1. cubic Y2O3 (Ia-3), Al on Y's site next to F on O's site, in its lowest form at each charge: r2SCAN (remark: not checked against measurements) transition level above valence band (+1/0) 4.19 eV, pressure coefficient of the transition level's height above the valence band (+1/0) 16 meV/GPa, pressure coefficient of the transition level's depth below the conduction band (+1/0) 11 meV/GPa
2. beta-Ga2O3 (C2/m), N on O's site next to a vacancy of O, on the O site with 4 Ga neighbours at a mean 2.01 Å and the O site with 3 Ga neighbours at a mean 1.87 Å, net spin 0 μB at charge +3 and 1 μB at charge +2: DD-r²SCAN (remark: the pair isn't bound at some charges) transition level above valence band (+3/+2) 1.40 eV, transition level below conduction band (+3/+2) 4.14 eV
3. alpha-Si₃N₄, Gd(Si) defect, on the 6c site with 4 N neighbours at a mean 1.74 Å: DD-RSH-CAM (remark: the carriers may be the host's own; a charge may not be stable; this method missed its lab check; 4f levels left out) transition level above valence band (-1/-3) 6.38 eV, transition level below conduction band (-1/-3) 0.88 eV
4. triclinic ordered GeSe₀.₇₅S₀.₂₅ (No. 2), O(Se) defect, an ordered alloy, on the 2i site with 3 Ge neighbours at a mean 2.56 Å: HSE06 (remark: a charge may not be stable) transition level above valence band (0/-2) 1.42 eV, transition level below conduction band (0/-2) 0.05 eV
5. Cl on N's site beside Cl on N's site in free-standing monolayer h-BN: HSE06 (remark: the same atoms are lower as another defect; an unsure charge correction; such values missed their lab check) transition level above valence band (+2/+1) -0.40 eV, transition level relative to the vacuum level (+2/+1) -6.97 eV, transition level above valence band (-1/-2) 6.31 eV, transition level relative to the vacuum level (-1/-2) -0.26 eV
6. cubic ordered Mg₀.₂₅Zn₀.₇₅Se (No. 215), B(Se) defect, an ordered alloy: r²SCAN with HSE06 band edges (remark: may be too deep; the host's gap may be too narrow) transition level above valence band (-1/-2) 2.09 eV, transition level below conduction band (-1/-2) 0.55 eV
7. YAl3N4 (Cm), Au on Al's site, an ordered alloy, on the 2a site with 4 N neighbours at a mean 1.96 Å: r²SCAN with HSE06 band edges (remark: spin-orbit coupling matters here, and is left out; less sure for a partly filled d or f shell; the host's gap may be too narrow) transition level above valence band (0/-1) 0.95 eV, transition level below conduction band (0/-1) 2.76 eV, transition level above valence band (-1/-2) 1.69 eV, transition level below conduction band (-1/-2) 2.02 eV
8. orthorhombic ordered Mg₀.₅Zn₀.₅O (No. 26), Mn(Zn) defect, an ordered alloy: HSE06 (remark: less sure for a partly filled d or f shell; the host's gap may be too narrow; this method missed its lab check) transition level above valence band (+2/+1) 0.43 eV, transition level below conduction band (+2/+1) 3.43 eV, transition level above valence band (+1/0) 1.61 eV, transition level below conduction band (+1/0) 2.25 eV
9. alpha-Al₂O₃, Re(Al) defect, net spin 2 μB at charge +2 and 3 μB at charge +1: HISS (remark: this method missed its lab check) transition level above valence band (+2/+1) 2.36 eV, transition level below conduction band (+2/+1) 7.08 eV
10. single interstitial Ir atom in a-GeS₂, mean over cells' lowest sites: HSE06 on r²SCAN geometries (remark: not checked against measurements; a learned potential made the glass; the guest binds to a flaw of the glass in some cells) transition level above valence band (+1/0) 0.76 eV, transition level above valence band (0/-1) 0.96 eV
11. cubic ordered In₀.₂₅Al₀.₇₅P (No. 215), Mgᵢ defect, an ordered alloy: HSE06 (remark: a lower state may be missing; a less sure level; may be too deep; a charge may not be stable; the host's gap may be too narrow; the guest may have taken a host atom's site; this method missed its lab check) transition level above valence band (+1/0) 2.14 eV, transition level below conduction band (+1/0) 0.26 eV
12. stibnite Sb₂S₃, Coᵢ defect: HSE06 (remark: a lower state may be missing; less sure for a partly filled d or f shell; a charge may not be stable; an unsure finite-size correction; this method missed its lab check) transition level above valence band (0/-5) 1.60 eV, transition level below conduction band (0/-5) 0.24 eV
13. zircon-type HfSiO₄, Ru(Si) defect: DD-RSH-CAM (remark: less sure for a partly filled d or f shell) transition level above valence band (+2/+1) 2.11 eV, transition level below conduction band (+2/+1) 6.79 eV, transition level above valence band (-1/-2) 6.28 eV, transition level below conduction band (-1/-2) 2.61 eV, transition level above valence band (-2/-3) 7.21 eV, transition level below conduction band (-2/-3) 1.69 eV
14. GaAs, Rhᵢ defect, net spin 2 μB at charge +1 and 1 μB at charge 0: r2SCAN (remark: this method missed its lab check) transition level above valence band (+1/0) 0.59 eV, transition level below conduction band (+1/0) 0.37 eV
15. cubic C (No. 227), Hᵢ–V(C) complex, net spin 1 μB at charge 0 and 2 μB at charge -1: r2SCAN (remark: may be a broken-symmetry spin state; this method missed its lab check) transition level above valence band (0/-1) 1.90 eV, transition level below conduction band (0/-1) 2.46 eV
16. an adatom of H on free-standing monolayer TiS3: r²SCAN+rVV10 (remark: a carrier spreads over the cell; the same atoms are lower as another defect; such values missed their lab check) transition level above valence band (0/-1) 0.68 eV, transition level below conduction band (0/-1) -0.16 eV, transition level relative to the vacuum level (0/-1) -4.91 eV
17. monoclinic HfO₂, Ta(Hf)–N(O) complex, on the O site with 4 Hf neighbours at a mean 2.20 Å, net spin 1 μB at charge +1 and 0 μB at charge 0, in a metastable form at charge +1: HSE06 (remark: one charge is never the lowest (negative U)) transition level above valence band (+1/0) 1.21 eV, transition level below conduction band (+1/0) 4.51 eV
18. cubic ordered Mg₀.₁₂₅Zn₀.₈₇₅Se (No. 216), Ba(Zn) defect, an ordered alloy, on the 4b site with 4 Se neighbours at a mean 2.47 Å: DD-RSH-CAM (remark: a charge may not be stable) transition level above valence band (+2/+1) 0.10 eV, transition level below conduction band (+2/+1) 3.10 eV
19. tetragonal ordered AlSb₀.₅As₀.₅ (No. 115), Taᵢ defect, an ordered alloy: DD-RSH-CAM (remark: a lower state may be missing; spin-orbit coupling matters here, and is left out; less sure for a partly filled d or f shell; this method missed its lab check) transition level above valence band (+2/+1) 0.79 eV, transition level below conduction band (+2/+1) 0.64 eV, transition level above valence band (+1/0) 1.19 eV, transition level below conduction band (+1/0) 0.23 eV
20. rhombohedral LaAlO3 (R-3c), Be on La's site: HSE06 (remark: r2SCAN misplaces the host's 4f levels; the host's gap may be too narrow; not checked against measurements) transition level above valence band (+1/-1) 0.65 eV, transition level below conduction band (+1/-1) 4.82 eV
21. monoclinic As₂Te₃, Mnᵢ defect: r²SCAN+rVV10 with HSE06 band edges (remark: a lower state may be missing; spin-orbit coupling matters here, and is left out; less sure for a partly filled d or f shell; this method missed its lab check) transition level above valence band (+2/0) 0.61 eV, transition level below conduction band (+2/0) 0.15 eV
22. Si, Feᵢ–Ga(Si) complex, in its lowest form at each charge: HSE06 transition level above valence band (+1/0) 0.24 eV, pressure coefficient of the transition level's height above the valence band (+1/0) -14 meV/GPa, pressure coefficient of the transition level's depth below the conduction band (+1/0) -4 meV/GPa
23. paratellurite (TeO₂), Agᵢ defect: G₀W₀@r²SCAN + r²SCAN relaxation energies (remark: a lower state may be missing; less sure for a partly filled d or f shell; the host's gap may be too narrow; not converged with the cell's size; not checked against measurements) transition level above valence band (+2/+1) 0.53 eV
24. AlSb, Rh(Al) defect: G₀W₀@r²SCAN + r²SCAN+rVV10 relaxation energies (remark: spin-orbit coupling matters here, and is left out; less sure for a partly filled d or f shell; not converged with the cell's size; not checked against measurements) transition level above valence band (+1/0) 0.63 eV, transition level above valence band (0/-1) 0.99 eV